Computed values

| compound | symmetry | case | functional | remark | net p spin on the atom (in its PAW sphere) [electrons] |
|---|---|---|---|---|---|
| β-Ga2O3 | C2/m | In_Ga–V_O center, charge +1, spin 1/2, on the Ga site with 4 O at a mean 1.84 Å and the O site with 3 Ga at a mean 1.91 Å, about Cs symmetry, nucleus: O with 3 Ga at 1.85 to 1.90 Å, 3.37 Å from the atom with the most spin, mean of 2 alike | HSE06 | this charge is never the stable one | 0.013 |
| ZnO | - | Ag_Zn–V_O center, charge +2, spin 1/2, about Cs symmetry, nucleus: O with 3 Zn at 1.98 to 2.01 Å and 1 Ag at 2.13 Å, 2.13 Å from the atom with the most spin | HSE06 | - | 0.226 |
| monoclinic HfO2 | P21/c | Bi on Hf's site, charge 0, spin 1/2, about C1 symmetry, nucleus: O with 2 Hf at 2.02 to 2.12 Å and 1 Bi at 2.12 Å, 2.12 Å from the atom with the most spin | HSE06 | this charge is never the stable one | 0.098 |
| cubic Y2O3 | Ia-3 | point defect Al_Y, charge -1, spin 1/2, on the Y site with 6 O at a mean 2.28 Å, about C1 symmetry, nucleus: O with 4 Y at 2.21 to 2.37 Å, 2.37 Å from the atom with the most spin | HSE06 | - | 0.011 |
| AlN | - | Li_Al–Si_Al center, charge 0, spin 1/2, about C1 symmetry, nucleus: N with 4 Al at 1.89 to 1.90 Å, 2.88 Å from the atom with the most spin | HSE06 | - | 0.032 |
| MgO | Fm-3m | Ti on Mg's site next to a vacancy of Mg, charge -2, spin 1, about C2v symmetry, nucleus: O with 4 Mg at 1.98 to 2.06 Å and 1 Ti at 2.09 Å, 2.09 Å from the atom with the most spin, mean of 2 alike | HSE06 | - | 0.005 |
| sapphire (Al2O3) | - | Hf_Al–V_Al center, charge -1, spin 1/2, about C1 symmetry, nucleus: O with 3 Al at 1.76 to 1.84 Å, 2.7 Å from the atom with the most spin | HSE06 | - | 0.020 |
| argutite (GeO2) | - | Al_Ge–N_O center, charge +1, spin 1/2, about C1 symmetry, nucleus: O with 3 Ge at 1.85 to 1.92 Å, 2.5 Å from the atom with the most spin | HSE06 | this charge is never the stable one | 0.012 |
| monoclinic ZrO2 | P21/c | Cl on O's site next to N on O's site, charge +3, spin 1/2, on the O site with 3 Zr at a mean 2.09 Å and the O site with 3 Zr at a mean 2.09 Å, about C1 symmetry, nucleus: N with 1 O at 1.37 Å and 2 Zr at 2.15 to 2.26 Å, part of the defect and with the most spin | HSE06 | - | 0.511 |
| beta-Si3N4 | - | point defect Ag_Si, charge +1, spin 2, about Cs symmetry, nucleus: N with 2 Si at 1.69 to 1.71 Å and 1 Ag at 2.02 Å, 3.35 Å from the atom with the most spin, mean of 2 alike | HSE06 | the ground state is unsure | 0.392 |
| ZrSiO4 | I41/amd | F_O–P_Si center, charge +1, spin 1/2, about Cs symmetry, nucleus: O with 1 P at 1.54 Å and 2 Zr at 2.22 to 2.41 Å, 1.54 Å from the atom with the most spin, mean of 2 alike | HSE06 | this charge is never the stable one | 0.071 |
| GaN | - | O_N–V_N center, charge +1, spin 1/2, about Cs symmetry, nucleus: N with 4 Ga at 1.94 to 1.95 Å, 3.73 Å from the atom with the most spin, mean of 2 alike | HSE06 | - | 0.018 |
| α-quartz SiO2 | - | S_O–Sn_Si center, charge +3, spin 1/2, about C1 symmetry, nucleus: O with 2 Si at 1.61 to 1.62 Å, 2.97 Å from the atom with the most spin | HSE06 | - | 0.017 |
| Si2N2O | Cmc21 | Al_Si–P_Si center, charge +1, spin 1/2, about C1 symmetry, nucleus: O with 2 Si at 1.61 to 1.64 Å, 2.65 Å from the atom with the most spin | HSE06 | - | 0.022 |
| tetragonal rutile SnO2 | - | point defect Cr_Sn, charge 0, spin 1, about D2h symmetry, nucleus: O with 3 Sn at 2.05 to 2.07 Å, 3.8 Å from the atom with the most spin, mean of 4 alike | HSE06 | - | 0.003 |
| tetragonal SrTiO3 | - | point defect Ru_Ti, charge +2, spin 1, about C1 symmetry, nucleus: O with 1 Ru at 1.88 Å, 1 Ti at 2.12 Å and 2 Sr at 2.70 to 2.73 Å, 1.88 Å from the atom with the most spin | HSE06 | some of the distortion may be the host's own | 0.068 |
| BN | F-43m | interstitial H next to interstitial H, charge +1, spin 1/2, about C3v symmetry, nucleus: N with 4 B at 1.51 to 1.58 Å, 2.01 Å from the atom with the most spin, mean of 3 alike | HSE06 | this charge is never the stable one | 0.024 |
| bixbyite In2O3 | - | N_O–Zn_In center, charge +1, spin 1/2, on the In site with 6 O at a mean 2.19 Å, about C1 symmetry, nucleus: O with 1 N at 1.37 Å, 1 Zn at 2.15 Å and 1 In at 2.49 Å, 1.37 Å from the atom with the most spin | HSE06 | - | 0.201 |
| rutile TiO2 | P42/mnm | point defect Fe_Ti, charge -1, spin 5/2, about D2h symmetry, nucleus: O with 2 Ti at 1.90 to 1.91 Å and 1 Fe at 2.02 Å, 2.02 Å from the atom with the most spin, mean of 2 alike | HSE06 | - | 0.055 |
| ordered Hf0.5Zr0.5O2 | Pc | point defect Au_Hf, polar orthorhombic phase, Hf and Zr in alternate (001) planes, charge 0, spin 1/2, about C1 symmetry, nucleus: O with 1 Au at 2.05 Å, 1 Hf at 2.19 Å and 2 Zr at 2.20 to 2.32 Å, 2.56 Å from the atom with the most spin | HSE06 | - | 0.029 |